Calculated properties

Crystal; Symmetry; Functional; Result
C4H3KN2O4; C2/c, #15; r2SCAN+rVV10; "C–H nearest-neighbor distance 1.09 angstrom; C–O nearest-neighbor distance 1.22 angstrom; O–N nearest-neighbor distance 1.26 angstrom; NN N–N separation 1.30 angstrom; C–N nearest-neighbor distance 1.39 angstrom; K–O nearest-neighbor distance 2.67 angstrom"
YSc2Cu9; R-3m, #166; r²SCAN; "real part of the dielectric function at 633 nm -9.0; imaginary dielectric function ε2(633 nm) 11"
TiMnAl2; P4/mmm, #123; r²SCAN; "volume-normalized absorption cross section of a small nanosphere in water (400–700 nm) 18 μm²/μm³; volume-normalized absorption cross section of a small nanosphere in water (700–1350 nm) 6.4 μm²/μm³"
Pd2Pt8Ga; C2/m, #12; r²SCAN; "principal EFG component Vzz at the Pd site 1.55 ×10²¹ V/m²; Pd-site field-gradient asymmetry parameter 0.26; magnitude of CQ(Pd) 24.7 MHz; highest Pd NQR frequency 7.32 MHz; principal EFG component Vzz at the Ga site -2.21 ×10²¹ V/m²; Ga-site field-gradient asymmetry parameter 0.32"